Ho2SiO4S (Pbcm)
functional: r2SCAN
phonon free energy at 50 K: 71 meV atom⁻¹
phonon free energy at 100 K: 69 meV atom⁻¹
phonon free energy at 200 K: 59 meV atom⁻¹
phonon free energy at 298 K: 41 meV atom⁻¹
phonon free energy at 600 K: -48 meV atom⁻¹
phonon free energy at 1000 K: -220 meV atom⁻¹

Bi₂CaTe₄ (No. 166), conduction-band electrons
functional: HSE06 + spin-orbit coupling
thermopower at 300 K for a doping level of 1e+18 cm⁻³: -223 μV K⁻¹
thermopower at 300 K for a doping level of 1e+19 cm⁻³: -88 μV K⁻¹
thermopower at 300 K for a doping level of 1e+20 cm⁻³: -35 μV K⁻¹

CIPS (CuInP2S6) (Cc)
functional: r2SCAN and r2SCAN+rVV10
largest linear electro-optic coefficient: 7.23 pm/V
(n³r)_max: 73.8 pm/V
max. EO figure of merit n³r/εr (εr parallel to the field): 12.0 pm/V

Ta₃K₃Si₂O₁₃ (No. 189)
functional: r2SCAN
O c-axis RMS displacement at 298 K: 0.091 Å
√⟨u_⊥c²⟩ of O at 298 K: 0.095 Å

Ag3NbS4 (P-43m)
functional: r2SCAN + spin-orbit coupling
undoped conductivity σ divided by scattering time τ at 900 K: 0.00016 ×10¹⁸ per Ω m s

RhSr₃NaO₆ (No. 167)
functional: r2SCAN
average Na vibrational frequency ωav: 230 cm⁻¹
average Sr vibrational frequency ωav: 140 cm⁻¹
average Rh vibrational frequency ωav: 261 cm⁻¹
average O vibrational frequency ωav: 371 cm⁻¹

ZrSiO₄ (No. 141), p-type conduction
functional: PBEsol on HSE06 bands
remark: Along at least one direction, the mobility isn't converged
300 K effective density of states of the band: 17 ×10¹⁹ per cm³
modeled Seebeck coefficient at a carrier concentration of 1 × 10¹⁸ cm⁻³ and 300 K: 590 μV K⁻¹
highest model-predicted power factor (PF) at 300 K: 5.8 μW/(cm K²)
high-frequency dielectric constant: 3.70
static dielectric constant: 12.5
energy of the highest-frequency phonon mode: 137 meV

ScNiON (No. 123)
functional: r2SCAN
energy above the convex hull: 252 meV atom⁻¹
atomization energy per atom: 5.80 eV per atom
mass per unit volume: 5.43 g/cm3